Calculated properties

We ran PBE on Au3Cd (Pm-3m) and found that its formation energy from the elements is -0.13 eV atom⁻¹.

We ran SevenNet-0 (machine-learned potential) on Nb2AgCu3 (P3m1) and found that its formation energy from the elements is 0.22 eV atom⁻¹.

We ran r²SCAN on β-quartz germania (remark: doubtful: it includes the strain energy of another functional's geometry) and found that its formation energy from the elements is -1.66 eV atom⁻¹. In experiments on GeO2 (phase not stated), the formation enthalpy is -580 kJ/mol, or -2.004 eV/atom (298 K).

We ran LDA on TiPt3SSe7 (P3m1) (remark: doubtful: it includes the strain energy of another functional's geometry) and found that its formation energy from the elements is -0.61 eV atom⁻¹.

We ran PBEsol on PtZnAl2 (P-3m1) and found that its formation energy from the elements is -0.44 eV atom⁻¹.

We ran PBEsol on BaHgAs (P6_3/mmc) and found that its formation energy from the elements is -0.68 eV atom⁻¹.

We ran r²SCAN on calcite-type titanium borate (R-3c) and found that its formation energy from the elements is -2.87 eV atom⁻¹.

When KLaHf2O6 (I-42m) is calculated with PBEsol, the formation energy from the elements is -3.38 eV atom⁻¹.

When Ti2AgAl (P4/mmm) is calculated with LDA (remark: doubtful: it includes the strain energy of another functional's geometry), the formation energy from the elements is -0.21 eV atom⁻¹.

When Sc2AlN3 (P-3m1) is calculated with PET-OMat-S (machine-learned potential), the formation energy from the elements is -1.67 eV atom⁻¹.

We ran PET-OMat-S (machine-learned potential) on Sc2GaBi3 (P-6m2) and found that its formation energy from the elements is -0.28 eV atom⁻¹.

When Pb2ZrGeO6 (Amm2) is calculated with PBEsol, the formation energy from the elements is -1.99 eV atom⁻¹.

We ran PBEsol on Ba2ZrSnS6 (P4/mmm) and found that its formation energy from the elements is -1.44 eV atom⁻¹.

We ran r²SCAN on Ga3InSb4 (P3m1) (remark: doubtful: it includes the strain energy of another functional's geometry) and found that its formation energy from the elements is -0.22 eV atom⁻¹.

We ran PBE on Pt2Ge3 (P-3m1) and found that its formation energy from the elements is -0.24 eV atom⁻¹.

We ran PBE on Ag2PdSn (P4/nmm) (remark: doubtful: it includes the strain energy of another functional's geometry) and found that its formation energy from the elements is -0.16 eV atom⁻¹.

When an atomically thin sheet of Mo3Se4Te2 is calculated with rev-vdW-DF2, the formation energy from the elements is -0.28 eV atom⁻¹.

When Ti6IrCu (Pm-3) is calculated with WC (remark: doubtful: it includes the strain energy of another functional's geometry), the formation energy from the elements is -0.33 eV atom⁻¹.

When NdCrSb3 (Pbcm) is calculated with PBE, the formation energy from the elements is -0.46 eV atom⁻¹.

When TiMo (R-3m) is calculated with LAK (remark: doubtful: it includes the strain energy of another functional's geometry), the formation energy from the elements is 0.25 eV atom⁻¹.

When MgBi2O6 (P42/mnm) is calculated with PBE, the formation energy from the elements is -1.15 eV atom⁻¹.

We ran MACE-MPA-0 (machine-learned potential) on Hf2GeSiO8 (I-4m2) and found that its formation energy from the elements is -3.06 eV atom⁻¹.

When SnGeSb4Te8 (Cm) is calculated with SevenNet-0 (machine-learned potential), the formation energy from the elements is -0.09 eV atom⁻¹.

When Ca2Y2CBi2 (P-6m2) is calculated with PBE (remark: doubtful: it includes the strain energy of another functional's geometry), the formation energy from the elements is -0.34 eV atom⁻¹.